baddeleyite-type hafnium oxide, interstitial Ta (Ta$_{i}$), total magnetization (μB): 1 for q = +4, 0 for q = +3 by HSE (remark: the spin is unsure; an unsure charge correction; such energies were too low in their lab check) => E$_{em}$ for electron capture at q = +4 (vertical, if radiative) 1.87 eV, E$_{opt}$ (vertical), electron photoionization to the conduction band from charge +3 3.43 eV